compound, case, method, remark, result
the gas-phase reaction MgCp(OMe) → MgCp + OMe, -, a collision-limit estimate on r²SCAN-D4//PBE0-D3(BJ), not checked against measurements, "maximum possible log10 k∞ at 200 °C, k∞ in s⁻¹ -22.4; maximum possible log10 k∞ at 300 °C, k∞ in s⁻¹ -15.3; maximum possible log10 k∞ at 400 °C, k∞ in s⁻¹ -10.2"
an isolated pair of neutral Lu and Tl atoms, "lowest electronic state found, spin-unrestricted", scalar-relativistic CCSD(T), unlike r2SCAN's, 2M_S at R = 0.9 Å 0.00; 2M_S at R = 1.2 Å 2; 2M_S at R = 1.3 Å 2; 2M_S at R = 1.4 Å 2; 2M_S at R = 1.5 Å 2
Ca-Ta co-doped wurtzite AlN with 33.3% Ca and 16.7% Ta on the cation sites, "stress-free, one quasi-random Al24Ca16Ta8N48 cell", r²SCAN+rVV10, -, c-axis longitudinal speed of sound under open-circuit conditions 6.18 km/s
antiparallel 2L PtSe2 at the AbC AcB → AbC BaC sliding midpoint, "at +2% biaxial strain, sites lettered from the bottom, anions in capitals", LDA, not checked against measurements, E − E(AbC AcB) 38.66 meV per unit cell; interlayer spacing d (between the facing atomic planes) 2.733 Å
"surface reaction OSiO_ads → SiO_ads + O_ads on NiAl(110), Al/Ni termination", -, harmonic transition-state theory on r²SCAN+rVV10//rev-vdW-DF2, the same calculation in rev-vdW-DF2 missed its lab check on barriers, "log10(k_1/s⁻¹), forward step, T = 200 °C 2.8; log10(k_1/s⁻¹), forward step, T = 300 °C 4.6; log10(k_1/s⁻¹), forward step, T = 400 °C 5.9; log10 of the backward rate constant in site⁻¹ s⁻¹ at 300 °C and unit coverages 10.6"
amorphous 1:1:4 indium-gallium-zinc oxide, "O atom (bonded to 4 Zn; 3.46 Å from the defect) at an O vacancy (charge +2; the missing O was bonded to 4 Zn; nearest metals Zn at 2.0 Å, Zn at 2.1 Å, Zn at 2.2 Å, Zn at 2.8 Å and Zn at 3.3 Å)", r²SCAN, "not checked against measurements; a learned potential made the glass; without the cell's charged background, about 0.2 eV higher per unit of positive charge; with the core hole its sign may differ", "initial-state ΔBE(O 1s) vs. the O mean in the defect-free film -0.44 eV; O 1s BE shift (initial state only, same atom, defective minus pristine) -0.40 eV"
amorphous In-Ga oxide (In:Ga = 1:5), "O atom (bonded to 1 In and 2 Ga; 2.77 Å from the defect) at an O vacancy (charge +2; the missing O was bonded to 3 Ga; nearest metals Ga at 1.7 Å, Ga at 2.1 Å, Ga at 2.2 Å, Ga at 2.4 Å and Ga at 3.2 Å)", r²SCAN, "not checked against measurements; a learned potential made the glass; without the cell's charged background, about 0.2 eV higher per unit of positive charge; with the core hole its sign may differ", "initial-state ΔBE(O 1s) vs. the O mean in the defect-free film -0.42 eV; O 1s BE shift (initial state only, same atom, defective minus pristine) 0.45 eV"
cubic In2O3, "In vacancy (V_In), charge +2, spin 3/2, on the In site with 6 O at a mean 2.19 Å, about C2 symmetry, nucleus: In with 6 O at 2.12 to 2.47 Å, 4.16 Å from the atom with the most spin, mean of 2 alike", DD-PBE0 on HSE06 geometries, "a lower, rearranged state exists; the state is in doubt; the ground state is unsure; the isotropic part lacks core polarization", Fermi contact hyperfine parameter a of ¹¹⁵In -10.5 MHz; anisotropic ¹¹⁵In hyperfine interaction constant b (A∥ = a + 2b) 0.25 MHz
amorphous SiCN:H with a hydrogen content of 39 at.% (simulation cell Si36N22C28H54), "one triplet O2 molecule, at one cell's lowest site, centred 2.69 Å from the nearest atom of the undisturbed glass, closest contact O to H 2.53 Å", rev-vdW-DF2 on r²SCAN+rVV10 geometries, not checked against measurements; the glass is a bond-switching model; the search can miss sites where the gas takes an electron or reacts, "solution energy (relative to the free gas, negative if bound) -0.25 eV"
Si, "Cr–B defect pair (Cr_i–B_Si), charge 0, spin 5/2, about C3v symmetry, nucleus: Si with 1 B at 2.07 Å and 3 Si at 2.39 Å, 4.31 Å from the atom with the most spin", DD-PBE0 on HSE06 geometries, the isotropic part lacks core polarization, ²⁹Si Fermi contact term -5.51 MHz; axial spin-dipolar term b of the ²⁹Si A-tensor (A∥ = a_iso + 2b) -0.19 MHz
amorphous In-Ga-Zn oxide (In:Ga:Zn = 2:1:1), "O atom (bonded to 1 In, 1 Ga and 1 Zn; 2.80 Å from the defect) at an O vacancy holding one H (charge +1; as H on metal; the missing O was bonded to 3 In and 1 Ga; nearest metals In at 2.0 Å, Ga at 2.0 Å, In at 2.7 Å, In at 3.3 Å and Ga at 3.6 Å)", r²SCAN, such values missed their lab check; a learned potential made the glass, ¹⁷O quadrupolar coupling constant C_Q 4.59 MHz; η (EFG) 0.48
amorphous Al2O3 with 7.2×10¹⁴ OH/cm², "reaction O-H* + MoCl5 → O-MoCl4* + HCl at a full inhibitor layer of CF3C2H4SH (bound by CF3C2H4SH + OH* → C3H4SF3* + H2O; 2.7 per nm²), less one molecule per cell,, 1.11 nm² cell", HSE06-D3(BJ)//r²SCAN+rVV10, not checked against measurements; one patch of a glass that a learned potential made; the slab has a lower form, adsorbed-product state energy with respect to the isolated reactants -1.33 eV; ΔE_rxn (separated reactants → separated products) -0.92 eV